Simulation summary

When URu₂Si₂ (space group I4/mmm, #139) is calculated with r2SCAN0, the a-axis lattice constant is 4.159 Å and the cell parameter along the c axis is 9.528 Å. In experiments on it, a = 4.124, c = 9.582 Å (body-centred tetragonal).